DFT results

According to r²SCAN+rVV10, against HSE06's band edges, a Zn interstitial defect in As₄S₃ (space group #62) (remark: relaxed again to a volume 9% larger than its try's) has a defect's donor level, below the conduction-band bottom of 1.32 eV, a defect's acceptor level, above the valence-band top of 2.30 eV and a defect's deepest level, from the nearer band edge of 1.32 eV. At the r²SCAN level, MnFe₆Ge (space group #225) shows a net magnetic moment of 1.29 μB per atom.